Computed values

orthorhombic YRhZn2 (space group No. 63) / r²SCAN / mean Bader effective charge QB of Y 1.67 e / mean Bader effective charge QB of Rh -1.28 e / mean Bader effective charge QB of Zn -0.20 e
cubic ThOs2 (space group No. 227) / r²SCAN / mean Bader effective charge QB of Th 1.63 e / mean Bader effective charge QB of Os -0.82 e
tetragonal MgFe2P2 (space group No. 139) / r²SCAN / mean Bader effective charge QB of Mg 1.67 e / mean Bader effective charge QB of Fe 0.09 e / mean Bader effective charge QB of P -0.92 e
Na2S4O6·2H2O (space group C2) / r²SCAN / mean Bader effective charge QB of Na 0.91 e / mean Bader effective charge QB of H 0.62 e / mean Bader effective charge QB of S 1.65 e / mean Bader effective charge QB of O -1.36 e
C8H14Cl2N10 (space group P-1) / r²SCAN+rVV10 / mean Bader effective charge QB of C 0.68 e / mean Bader effective charge QB of H 0.38 e / mean Bader effective charge QB of N -0.93 e / mean Bader effective charge QB of Cl -0.78 e
monoclinic Y2Ni2Al3 (space group No. 12) / r²SCAN / mean Bader effective charge QB of Y 1.54 e / mean Bader effective charge QB of Ni -2.60 e / mean Bader effective charge QB of Al 0.71 e
LuNi2B2C (space group I4/mmm) / r²SCAN / mean Bader effective charge QB of Lu 1.85 e / mean Bader effective charge QB of Ni -0.14 e / mean Bader effective charge QB of B 0.49 e / mean Bader effective charge QB of C -2.56 e
orthorhombic Hf4RhPd (space group No. 65) / r²SCAN / mean Bader effective charge QB of Rh -1.71 e / mean Bader effective charge QB of Pd -1.44 e
tetragonal Mg5Pt4Sn (space group No. 123) / r²SCAN / mean Bader effective charge QB of Mg 1.61 e / mean Bader effective charge QB of Pt -1.77 e / mean Bader effective charge QB of Sn -0.95 e
orthorhombic nickel monophosphide (space group No. 61) / r²SCAN / mean Bader effective charge QB of Ni 0.23 e / mean Bader effective charge QB of P -0.23 e
cubic Cu3AsO4 (space group No. 215) / r²SCAN / mean Bader effective charge QB of Cu 0.74 e / mean Bader effective charge QB of As 2.67 e / mean Bader effective charge QB of O -1.22 e
Ca2IrGa12 (space group P4/mmm) / r²SCAN / mean Bader effective charge QB of Ca 1.38 e / mean Bader effective charge QB of Ir -1.42 e / mean Bader effective charge QB of Ga -0.11 e
triclinic C16H32CuN14O6 (space group No. 2) / r²SCAN+rVV10 / mean Bader effective charge QB of Cu 1.07 e / mean Bader effective charge QB of C 0.76 e / mean Bader effective charge QB of O -1.25 e / mean Bader effective charge QB of N -0.93 e / mean Bader effective charge QB of H 0.23 e
tetragonal YPd7Sn2 (space group No. 139) / r²SCAN / mean Bader effective charge QB of Y 1.75 e / mean Bader effective charge QB of Pd -0.47 e / mean Bader effective charge QB of Sn 0.76 e
monoclinic Tl3LaCe2Se6 (space group No. 12) / r²SCAN+rVV10 / mean Bader effective charge QB of Tl 0.56 e / mean Bader effective charge QB of La 1.83 e / mean Bader effective charge QB of Ce 1.79 e / mean Bader effective charge QB of Se -1.18 e
orthorhombic HfZr2NiCu2In3 (space group No. 38) / r²SCAN / mean Bader effective charge QB of Hf 1.48 e / mean Bader effective charge QB of Zr 1.47 e / mean Bader effective charge QB of Ni -0.98 e / mean Bader effective charge QB of Cu -1.23 e / mean Bader effective charge QB of In -0.32 e
AgTaWO6 (space group P-31c) / r²SCAN / mean Bader effective charge QB of Ag 0.83 e / mean Bader effective charge QB of Ta 3.00 e / mean Bader effective charge QB of W 3.11 e / mean Bader effective charge QB of O -1.16 e
orthorhombic Sr2Au2Sn (space group No. 71) / r²SCAN / mean Bader effective charge QB of Sr 1.39 e / mean Bader effective charge QB of Au -1.08 e / mean Bader effective charge QB of Sn -0.62 e
rhombohedral Sc6PuO12 (space group No. 148) / r²SCAN+U / mean Bader effective charge QB of Sc 2.11 e / mean Bader effective charge QB of Pu 2.70 e / mean Bader effective charge QB of O -1.28 e
rhombohedral Mn2Fe4GeSi (space group No. 166) / r²SCAN / mean Bader effective charge QB of Mn 0.44 e / mean Bader effective charge QB of Fe -0.07 e / mean Bader effective charge QB of Ge -0.41 e / mean Bader effective charge QB of Si -0.20 e
tetragonal Mg2Au3In (space group No. 123) / r²SCAN / mean Bader effective charge QB of Mg 1.63 e / mean Bader effective charge QB of Au -1.29 e / mean Bader effective charge QB of In 0.60 e
Sc5FeCu4 (space group P4/mmm) / r²SCAN / mean Bader effective charge QB of Sc 1.46 e / mean Bader effective charge QB of Fe -1.44 e / mean Bader effective charge QB of Cu -1.47 e
tetragonal V2Pd9Sn (space group No. 123) / r²SCAN / mean Bader effective charge QB of V 1.28 e / mean Bader effective charge QB of Pd -0.38 e / mean Bader effective charge QB of Sn 0.86 e
tetragonal NiIr3Ga4 (space group No. 139) / r²SCAN / mean Bader effective charge QB of Ni -0.04 e / mean Bader effective charge QB of Ir -1.00 e / mean Bader effective charge QB of Ga 0.76 e
tetragonal Ti3Mn2Ag (space group No. 123) / r²SCAN / mean Bader effective charge QB of Ti 1.15 e / mean Bader effective charge QB of Mn -1.28 e / mean Bader effective charge QB of Ag -0.89 e
orthorhombic Dy6Co2Ga (space group No. 71) / r²SCAN / mean Bader effective charge QB of Dy 0.94 e / mean Bader effective charge QB of Co -1.80 e / mean Bader effective charge QB of Ga -2.03 e
monoclinic Ba3Ag4In7 (space group No. 12) / r²SCAN / mean Bader effective charge QB of Ba 1.21 e / mean Bader effective charge QB of Ag -0.63 e / mean Bader effective charge QB of In -0.16 e
BaPtZn (space group Pnma) / r²SCAN / mean Bader effective charge QB of Ba 1.24 e / mean Bader effective charge QB of Pt -1.41 e / mean Bader effective charge QB of Zn 0.17 e
Ag3MnI2F6 (space group C2/m) / r²SCAN+U / mean Bader effective charge QB of Ag 0.64 e / mean Bader effective charge QB of Mn 2.25 e / mean Bader effective charge QB of I -0.06 e / mean Bader effective charge QB of F -0.67 e
orthorhombic FeHf2F11 (space group No. 72) / r²SCAN+U / mean Bader effective charge QB of Fe 2.21 e / mean Bader effective charge QB of Hf 2.94 e / mean Bader effective charge QB of F -0.74 e
rhombohedral Mg4Ag (space group No. 166) / r²SCAN / mean Bader effective charge QB of Mg 0.43 e / mean Bader effective charge QB of Ag -1.73 e
monoclinic La3ThPa2N6 (space group No. 12) / r²SCAN / mean Bader effective charge QB of La 1.36 e / mean Bader effective charge QB of Th 2.08 e / mean Bader effective charge QB of Pa 2.29 e / mean Bader effective charge QB of N -1.79 e